formula  system  functional  remark  BE(N 1s) relative to E<sub>vac</sub> of the surface prior to adsorption (single-line experimental calibration) [eV]
fluorinated monoclinic HfO2(-111), with 18.3 F per nm²  N atom (bonded to 2 C and Ta, and to Hf of the surface; N-C 1.48 to 1.49 Å, N-Ta 2.26 Å, N-surface Hf 2.28 Å) of intact adsorbed Ta(NMe2)5, coverage 0.76 per nm²  PBEsol ΔSCF on r²SCAN+rVV10 geometries  its lab check passed, but had no case like this; the surface is metastable, as it has a lower form; a bond of the surface opens  405.56